Computed values

Task: estimate the transition-state theory on r2SCAN+rVV10 result for the reaction O-H* + Ru(EtCp)2 → O-Ru(EtCp)* + EtCpH (Ru(EtCp)2 = bis(ethylcyclopentadienyl)ruthenium) at a full inhibitor layer of phenylphosphonic acid (bound by PhPO3H2 + OH* → PC6H6O3* + H2O; 3.4 per nm²) on a-SiO2 with an OH site density of 4.1 sites/nm² (1.45 nm² periodic slab, gas held at 10 Pa) (remark: not checked against measurements; a structure isn't fully relaxed; from a constrained structure, not a true saddle; one patch of a glass that a learned potential made; the slab has a lower form; with estimated vibrations).
Answer: lg(A/s⁻¹) for the forward reaction of the adsorbed reactant, T = 250 °C 11.1 and log10 of the forward rate constant from the adsorbed state (s⁻¹) at 250 °C -85.4

Task: estimate the transition-state theory on r2SCAN+rVV10 result for the reaction [C6H5N]H* + Ru(EtCp)(NC4H4) → [C6H5N]Ru(NC4H4)* + EtCpH (Ru(EtCp)(NC4H4) = (ethylcyclopentadienyl)(pyrrolyl)ruthenium) at a full inhibitor layer of aniline (bound by aniline → C6H6N* + ½ H2; 5.4 per nm²), less one molecule per cell, on bare Cu(111) surface (1.48 nm² periodic slab, gas held at 10 Pa) (remark: not checked against measurements; a lower path may exist; from a constrained structure, not a true saddle; with estimated vibrations).
Answer: lg(A/s⁻¹) for the forward reaction of the adsorbed reactant, T = 250 °C 13.4 and log10 of the forward rate constant from the adsorbed state (s⁻¹) at 250 °C -42.6

Q: What does transition-state theory on r2SCAN+rVV10 give for the reaction acetone → acetone* (bound by its C and its O) on amorphous HfO2 with 6.7 OH per nm² (1.19 nm² cell, gas at 10 Pa) (remark: this method missed its lab check on sticking probabilities; one patch of a glass that a learned potential made; with estimated vibrations)?
A: The lg(A/s⁻¹) for the forward reaction of the adsorbed reactant, T = 250 °C is 11.2 and the log10 of the forward rate constant from the adsorbed state (s⁻¹) at 250 °C is 7.0.

Task: estimate the transition-state theory on r2SCAN+rVV10 result for the reaction Hf(NMe2)4 → C8H23HfN4* + H* (by C-H scission; Hf(NMe2)4 = tetrakis(dimethylamido)hafnium) at a full inhibitor layer of 1,2-ethanedithiol (bound by ethanedithiol → C2H5S2* + ½ H2; 3.2 per nm²) on bare Ru(0001) surface (1.57 nm² periodic slab, gas held at 10 Pa) (remark: not checked against measurements; the inhibitors move aside, over an unknown barrier; with estimated vibrations).
Answer: lg(A/s⁻¹) for the forward reaction of the adsorbed reactant, T = 250 °C 8.6

Q: What does transition-state theory on r2SCAN+rVV10 give for the reaction [C4H9S]* + Si2Cl6 → Cl* + [C4H9S]Si(SiCl3)Cl2 at a full inhibitor layer of butanethiol (bound by BuSH → C4H9S* + ½ H2; 6.1 per nm²) on bare W(110) surface (1.48 nm² periodic slab, gas held at 10 Pa) (remark: not checked against measurements; an inhibitor lifts off the surface, over an unknown barrier; from a constrained structure, not a true saddle; with estimated vibrations)?
A: The lg(A/s⁻¹) for the forward reaction of the adsorbed reactant, T = 400 °C is 12.4 and the log10 of the forward rate constant from the adsorbed state (s⁻¹) at 400 °C is -13.8.

Task: estimate the transition-state theory on r2SCAN+rVV10 result for the reaction [C5H7N2]* + Ru(tmm)(CO)3 → [C5H7N2]Ru(tmm)(CO)2* + CO (Ru(tmm)(CO)3 = tricarbonyl(trimethylenemethane)ruthenium) at a full inhibitor layer of 1,3-dimethylimidazol-2-ylidene (bound by IMe → C5H7N2* + ½ H2; 3.4 per nm²) on clean TiN (100) facet (1.78 nm² periodic slab, gas held at 10 Pa) (remark: not checked against measurements; from a constrained structure, not a true saddle; its electronic state is in doubt; with estimated vibrations).
Answer: lg(A/s⁻¹) for the forward reaction of the adsorbed reactant, T = 250 °C 11.3 and log10 of the forward rate constant from the adsorbed state (s⁻¹) at 250 °C -27.1

Task: estimate the transition-state theory on r2SCAN+rVV10 result for the reaction Ru(tmm)(CO)3 → RuC6H6O2* + CO* (Ru(tmm)(CO)3 = tricarbonyl(trimethylenemethane)ruthenium) at a full inhibitor layer of butanethiol (bound by BuSH → C4H9S* + ½ H2; 5.0 per nm²) on Mo(110)-(2×1)-O (0.5 ML, threefold hollow sites) (1.82 nm² periodic slab, gas held at 10 Pa) (remark: not checked against measurements; a structure isn't fully relaxed; from a constrained structure, not a true saddle; with estimated vibrations).
Answer: lg(A/s⁻¹) for the forward reaction of the adsorbed reactant, T = 250 °C 12.5 and log10 of the forward rate constant from the adsorbed state (s⁻¹) at 250 °C -23.4